DFT results

[r2SCAN + a Boltzmann size-effect model] ScGe2 (Cmcm, orthorhombic), J ∥ [001] on (010), single crystal, Fuchs-Sondheimer-type diffuse surfaces with p = 0 (remark: not checked against measurements; its bulk resistivity comes from a calculation that missed its lab check): thin-film resistivity at 295 K and 5 nm thickness = 19.7 μΩ cm, thin-film resistivity at 295 K and 10 nm thickness = 16.5 μΩ cm, thin-film resistivity at 295 K and 20 nm thickness = 14.8 μΩ cm
[r2SCAN + a Boltzmann size-effect model] CaNi2P2 (I4/mmm, tetragonal), J ∥ [100] on (001), single crystal, Fuchs-Sondheimer-type diffuse surfaces with p = 0 (remark: not checked against measurements; its bulk resistivity comes from a calculation that missed its lab check): thin-film resistivity at 295 K and 5 nm thickness = 33.1 μΩ cm, thin-film resistivity at 295 K and 10 nm thickness = 26.5 μΩ cm, thin-film resistivity at 295 K and 20 nm thickness = 22.4 μΩ cm
[r2SCAN + a Boltzmann size-effect model] B1 TaC, (110)-oriented single crystal, current in the (110) plane at 90° to [1-10], completely diffuse boundary scattering at the surfaces (remark: not checked against measurements; its bulk resistivity comes from a calculation that missed its lab check; the phonons aren't converged): thin-film resistivity at 295 K and 5 nm thickness = 25.7 μΩ cm, thin-film resistivity at 295 K and 10 nm thickness = 23.3 μΩ cm, thin-film resistivity at 295 K and 20 nm thickness = 22.1 μΩ cm
[r2SCAN + a Boltzmann size-effect model] Ir2P (Fm-3m, cubic), J ∥ [10-1] on (111), single crystal, Fuchs-Sondheimer-type diffuse surfaces with p = 0 (remark: not checked against measurements; its bulk resistivity comes from a calculation that missed its lab check; the lattice has imaginary phonons at 295 K in one or more functionals): thin-film resistivity at 295 K and 5 nm thickness = 13.3 μΩ cm, thin-film resistivity at 295 K and 10 nm thickness = 8.84 μΩ cm, thin-film resistivity at 295 K and 20 nm thickness = 6.35 μΩ cm
[RPBE + a Boltzmann size-effect model] B19 MoIr (Pmma, orthorhombic), Fuchs–Sondheimer p = 0, no grain-boundary scattering, averaged over orientations (remark: not checked against measurements; its bulk resistivity comes from a calculation that missed its lab check): thin-film resistivity at 295 K and 5 nm thickness = 19.0 μΩ cm, thin-film resistivity at 295 K and 10 nm thickness = 15.3 μΩ cm, thin-film resistivity at 295 K and 20 nm thickness = 13.4 μΩ cm, thin-film resistivity at 295 K and 50 nm thickness = 12.3 μΩ cm
[r2SCAN + spin-orbit coupling + a Boltzmann size-effect model] L12 PdCu3, Fuchs–Sondheimer p = 0, no grain-boundary scattering, averaged over orientations (remark: not checked against measurements; its bulk resistivity comes from a calculation that missed its lab check): thin-film resistivity at 295 K and 5 nm thickness = 10.1 μΩ cm, thin-film resistivity at 295 K and 10 nm thickness = 6.77 μΩ cm, thin-film resistivity at 295 K and 20 nm thickness = 4.88 μΩ cm, thin-film resistivity at 295 K and 50 nm thickness = 3.62 μΩ cm
[r2SCAN + a Boltzmann size-effect model] LiPt7 (Fm-3m, cubic), J ∥ [10-1] on (111), single crystal, Fuchs-Sondheimer-type diffuse surfaces with p = 0 (remark: not checked against measurements; its bulk resistivity comes from a calculation that missed its lab check): thin-film resistivity at 295 K and 5 nm thickness = 14.7 μΩ cm, thin-film resistivity at 295 K and 10 nm thickness = 13.0 μΩ cm, thin-film resistivity at 295 K and 20 nm thickness = 12.1 μΩ cm
[r2SCAN + spin-orbit coupling + a Boltzmann size-effect model] anti-NiAs-type RhB, Fuchs–Sondheimer p = 0, no grain-boundary scattering, averaged over orientations (remark: not checked against measurements; its bulk resistivity comes from a calculation that missed its lab check): thin-film resistivity at 295 K and 5 nm thickness = 24.6 μΩ cm, thin-film resistivity at 295 K and 10 nm thickness = 16.8 μΩ cm, thin-film resistivity at 295 K and 20 nm thickness = 12.4 μΩ cm, thin-film resistivity at 295 K and 50 nm thickness = 9.48 μΩ cm
[r2SCAN + a Boltzmann size-effect model] PdIn (Pm-3m), (110) top surface, current along [001], single crystal with fully diffuse surfaces (remark: not checked against measurements; its bulk resistivity comes from a calculation that missed its lab check): thin-film resistivity at 295 K and 5 nm thickness = 18.0 μΩ cm, thin-film resistivity at 295 K and 10 nm thickness = 14.5 μΩ cm, thin-film resistivity at 295 K and 20 nm thickness = 12.4 μΩ cm
[r2SCAN + a Boltzmann size-effect model] delta-Ni5Ga3, orientation average, monocrystalline, completely diffuse surface scattering, lattice constant a < b (remark: not checked against measurements; its bulk resistivity comes from a calculation that missed its lab check): thin-film resistivity at 295 K and 5 nm thickness = 26.5 μΩ cm, thin-film resistivity at 295 K and 10 nm thickness = 20.2 μΩ cm, thin-film resistivity at 295 K and 20 nm thickness = 16.8 μΩ cm, thin-film resistivity at 295 K and 50 nm thickness = 14.8 μΩ cm
[r2SCAN + a Boltzmann size-effect model] Ca2Pd3Ge (R-3m, rhombohedral), J ∥ [01-1-1] on (10-11), single crystal, Fuchs-Sondheimer-type diffuse surfaces with p = 0 (remark: not checked against measurements; its bulk resistivity comes from a calculation that missed its lab check): thin-film resistivity at 295 K and 5 nm thickness = 26.0 μΩ cm, thin-film resistivity at 295 K and 10 nm thickness = 19.5 μΩ cm, thin-film resistivity at 295 K and 20 nm thickness = 15.9 μΩ cm
[r2SCAN + spin-orbit coupling + a Boltzmann size-effect model] α-Pt2Si, Fuchs–Sondheimer p = 0, no grain-boundary scattering, averaged over orientations (remark: not checked against measurements; its bulk resistivity comes from a calculation that missed its lab check): thin-film resistivity at 295 K and 5 nm thickness = 18.5 μΩ cm, thin-film resistivity at 295 K and 10 nm thickness = 12.5 μΩ cm, thin-film resistivity at 295 K and 20 nm thickness = 9.07 μΩ cm, thin-film resistivity at 295 K and 50 nm thickness = 6.78 μΩ cm
[r2SCAN + a Boltzmann size-effect model] CrB-type ScSi (Cmcm), (001) top surface, current in that plane and perpendicular to [100], single crystal with fully diffuse surfaces (remark: not checked against measurements; its bulk resistivity comes from a calculation that missed its lab check): thin-film resistivity at 295 K and 5 nm thickness = 90.5 μΩ cm, thin-film resistivity at 295 K and 10 nm thickness = 59.5 μΩ cm, thin-film resistivity at 295 K and 20 nm thickness = 43.5 μΩ cm
[r2SCAN + spin-orbit coupling + a Boltzmann size-effect model] L12 TiIr3 (Pm-3m), averaged over orientations, single crystal with fully diffuse surfaces (remark: not checked against measurements; its bulk resistivity comes from a calculation that missed its lab check): thin-film resistivity at 295 K and 5 nm thickness = 22.8 μΩ cm, thin-film resistivity at 295 K and 10 nm thickness = 18.5 μΩ cm, thin-film resistivity at 295 K and 20 nm thickness = 16.3 μΩ cm, thin-film resistivity at 295 K and 50 nm thickness = 14.9 μΩ cm
[r2SCAN + a Boltzmann size-effect model] D022 NbPd3 (I4/mmm, tetragonal), (111)-oriented single crystal, current in the (111) plane at 90° to [1-10], completely diffuse boundary scattering at the surfaces (remark: not checked against measurements; its bulk resistivity comes from a calculation that missed its lab check): thin-film resistivity at 295 K and 5 nm thickness = 40.7 μΩ cm, thin-film resistivity at 295 K and 10 nm thickness = 30.0 μΩ cm, thin-film resistivity at 295 K and 20 nm thickness = 24.1 μΩ cm
[RPBE + a Boltzmann size-effect model] Li2PtIn (F-43m, cubic), Fuchs–Sondheimer p = 0, no grain-boundary scattering, averaged over orientations (remark: not checked against measurements; its bulk resistivity comes from a calculation that missed its lab check): thin-film resistivity at 295 K and 5 nm thickness = 19.8 μΩ cm, thin-film resistivity at 295 K and 10 nm thickness = 15.3 μΩ cm, thin-film resistivity at 295 K and 20 nm thickness = 12.8 μΩ cm, thin-film resistivity at 295 K and 50 nm thickness = 11.4 μΩ cm
[r2SCAN + a Boltzmann size-effect model] η2-CuAl (C2/m), (110) top surface, current in that plane and perpendicular to [1-10], single crystal with fully diffuse surfaces (remark: not checked against measurements; its bulk resistivity comes from a calculation that missed its lab check): thin-film resistivity at 295 K and 5 nm thickness = 14.1 μΩ cm, thin-film resistivity at 295 K and 10 nm thickness = 9.78 μΩ cm, thin-film resistivity at 295 K and 20 nm thickness = 7.32 μΩ cm
[r2SCAN + a Boltzmann size-effect model] Ti2PbC MAX phase, J ∥ [-12-10] on (10-11), single crystal, Fuchs-Sondheimer-type diffuse surfaces with p = 0 (remark: not checked against measurements; its bulk resistivity comes from a calculation that missed its lab check): thin-film resistivity at 295 K and 5 nm thickness = 25.0 μΩ cm, thin-film resistivity at 295 K and 10 nm thickness = 19.8 μΩ cm, thin-film resistivity at 295 K and 20 nm thickness = 17.1 μΩ cm
[r2SCAN + a Boltzmann size-effect model] W2CoB2 (Immm, orthorhombic), J ∥ [1-11] on (110), single crystal, Fuchs-Sondheimer-type diffuse surfaces with p = 0 (remark: not checked against measurements; its bulk resistivity comes from a calculation that missed its lab check): thin-film resistivity at 295 K and 5 nm thickness = 34.0 μΩ cm, thin-film resistivity at 295 K and 10 nm thickness = 27.4 μΩ cm, thin-film resistivity at 295 K and 20 nm thickness = 24.1 μΩ cm
[r2SCAN + a Boltzmann size-effect model] Al2CuMg (Cmcm), (011) top surface, current along [100], single crystal with fully diffuse surfaces (remark: not checked against measurements; its bulk resistivity comes from a calculation that missed its lab check): thin-film resistivity at 295 K and 5 nm thickness = 18.1 μΩ cm, thin-film resistivity at 295 K and 10 nm thickness = 12.1 μΩ cm, thin-film resistivity at 295 K and 20 nm thickness = 8.75 μΩ cm
[r2SCAN + a Boltzmann size-effect model] SrAg2Ge2 (I4/mmm, tetragonal), (111)-oriented single crystal, current in the (111) plane at 90° to [1-10], completely diffuse boundary scattering at the surfaces (remark: not checked against measurements; its bulk resistivity comes from a calculation that missed its lab check): thin-film resistivity at 295 K and 5 nm thickness = 20.0 μΩ cm, thin-film resistivity at 295 K and 10 nm thickness = 15.1 μΩ cm, thin-film resistivity at 295 K and 20 nm thickness = 12.5 μΩ cm
[r2SCAN + a Boltzmann size-effect model] B2 IrAl, (001)-oriented single crystal, current in the (001) plane at 90° to [100], completely diffuse boundary scattering at the surfaces (remark: not checked against measurements; its bulk resistivity comes from a calculation that missed its lab check): thin-film resistivity at 295 K and 5 nm thickness = 37.3 μΩ cm, thin-film resistivity at 295 K and 10 nm thickness = 21.4 μΩ cm, thin-film resistivity at 295 K and 20 nm thickness = 12.8 μΩ cm